Computed values

At the WC level, the (001) surface of ullmannite-type NiSbSe (6.0 Å thin film) (remark: doubtful: it includes the strain energy of another functional's geometry) shows a specific surface energy of 0.7 J m-2.

At the PET-MAD-S 1.6 (machine-learned potential) level, the (111) surface of Ru (space group Fm-3m) (11.0 Å film) shows a specific surface energy of 2.3 J m-2.

According to LDA, the (100) surface of TaSiAs (space group P4/nmm) (3.5 Å film) (remark: doubtful: it includes the strain energy of another functional's geometry) has a specific surface energy of 1.9 J m-2.

At the PET-MAD-S 1.6 (machine-learned potential) level, the (10-11) surface of rhombohedral Pt2Cu3 (space group R-3m, no. 166) (4.6 Å thin film) shows a specific surface energy of 2.0 J m-2.

According to MACE-MPA-0 (machine-learned potential), the (010) surface of orthorhombic MgCdZn2O4 (space group Amm2, no. 38) (3.9 Å thin film) has a specific surface energy of 2.2 J m-2.

At the PBE level, the (001) surface of cubic MoGe (space group P2_13, no. 198) (5.0 Å thin film) shows a specific surface energy of 1.5 J m-2.

According to r2SCAN, the (11-20) surface of hexagonal AlCu (space group P-6m2, no. 187) (8.3 Å thin film) (remark: doubtful: the k-mesh, or the interpolation on it, may be too coarse) has a specific surface energy of 1.2 J m-2.

According to PBE, the (010) surface of orthorhombic Mg3NiC4 (space group Immm, no. 71) (4.3 Å thin film) (remark: doubtful: it includes the strain energy of another functional's geometry) has a specific surface energy of 0.5 J m-2.

At the r2SCAN level, the (010) surface of monoclinic Ga3AlN3P (space group Cm, no. 8) (6.7 Å thin film) shows a specific surface energy of 0.9 J m-2.

According to PBE, the (001) surface of ε-FeSi (space group P213) (4.4 Å film) (remark: doubtful: it includes the strain energy of another functional's geometry) has a specific surface energy of 2.4 J m-2.

According to ADP (force field), the (0001) surface of omega-zirconium (space group P6/mmm, no. 191) (14.5 Å thin film) has a specific surface energy of 1.3 J m-2. As measured, Zr (α (hcp), P63/mmc) has a mean surface energy of 1.9 J/m².

According to PET-MAD-S 1.6 (machine-learned potential), the (11-20) surface of CdHgS2 (space group R3m) (8.3 Å film) has a specific surface energy of 0.3 J m-2.

According to SevenNet-l3i5 (machine-learned potential), the (010) surface of monoclinic AgCuO2 (space group C2/m, no. 12) (4.2 Å thin film) has a specific surface energy of 1.5 J m-2.

According to PBE, the (100) surface of tetragonal ZrCuSiAs (space group P4/nmm, no. 129) (5.5 Å thin film) has a specific surface energy of 1.7 J m-2.

According to SevenNet-0 (machine-learned potential), the (110) surface of tiemannite (mercury selenide) (10.9 Å thin film) has a specific surface energy of 0.1 J m-2.

According to r2SCAN+rVV10, the (001) surface of Ti2NbN3 (space group I4/mmm) (6.4 Å film) (remark: doubtful: it includes the strain energy of another functional's geometry) has a specific surface energy of 1.8 J m-2.